{"formula": "BaCa4Te5", "sg": "C2/m", "case": "-4.5% biaxial strain in the (001) plane", "xc": "MACE-MPA-0 (machine-learned potential)", "energy relative to the unstrained cell [meV/atom]": 34.39, "mean in-plane stress, positive in tension [GPa]": -3.679}
{"formula": "FeCd2Ag", "sg": "P4/mmm", "case": "+3% biaxial strain parallel to (001), zero out-of-plane strain", "xc": "PBEsol+DMFT", "largest lasting moment of a d shell in the paramagnet [μB]": 2.393, "largest instantaneous moment of a d shell [μB]": 2.594}
{"formula": "Ti2V3Mn", "sg": "R-3m", "xc": "r2SCAN meta-GGA", "lowest optical phonon at the zone centre (negative if imaginary) [cm⁻¹]": 167.3}
{"formula": "Ga2Al2P3Sb", "sg": "C2", "case": "under 3 GPa pressure", "xc": "GFN1-xTB (tight binding)", "remark": "without LO-TO splitting", "highest zone-center phonon [cm⁻¹]": 439}
{"formula": "Sr4AsSe2I", "sg": "P2/m", "xc": "r2SCAN meta-GGA", "hole mass (harmonic mean over directions) [m_e]": 0.509, "highest zone-centre vibration of the computed cell [cm⁻¹]": 168.2}
{"formula": "LaYGa2", "sg": "P4/mmm", "xc": "GGA-PBEsol", "elastic Debye temperature [K]": 264.1}
{"formula": "CuMn2SnO6", "sg": "R3", "xc": "r2SCAN meta-GGA", "density [g/cm³]": 6.095, "mean distance to the nearest neighbour [Å]": 1.981, "lattice constant a [Å]": 5.137, "lattice constant c [Å]": 13.88, "mean distance from the Cu site to its 3 nearest neighbours [Å]": 2.031}
{"formula": "CuZnIn2", "sg": "P63/mmc", "xc": "PET-OMAD-S (machine-learned potential)", "bulk modulus [GPa]": 61}
{"formula": "ordered Cs0.8Li0.2I", "sg": "R-3m", "xc": "MACE-MPA-0 (machine-learned potential)", "remark": "without LO-TO splitting", "highest zone-center phonon [cm⁻¹]": 184}
{"formula": "Mg3CaO4", "sg": "Pmmm", "xc": "DD-r2SCANH", "calculated band gap [eV]": 7.33}
{"formula": "NaBiSn2O6", "sg": "R3", "xc": "r2SCAN+D3(BJ)-ATM", "volume [Å³ per atom]": 12.8}
{"formula": "HfVSe4", "sg": "P2/m", "xc": "DFT-LDA", "formation energy [eV per atom]": -0.96}
{"formula": "Hf2WAu", "sg": "P4/mmm", "xc": "r2SCAN meta-GGA", "remark": "without LO-TO splitting", "highest zone-center phonon [cm⁻¹]": 166}
{"formula": "AgCuAsO4", "sg": "I-4", "xc": "GGA-PBEsol", "lowest optical phonon at the zone centre (negative if imaginary) [cm⁻¹]": 72.30}
{"formula": "Mo4Ru3Al", "sg": "P4/mmm", "case": "on the lattice of Ta4Ru3Al", "xc": "HISS", "density of states within about 0.2 eV of the Fermi level [states/eV per atom]": 0.568}
{"formula": "GaVO4", "sg": "P2/c", "xc": "PBEsol+U", "calculated band gap [eV]": 1.71}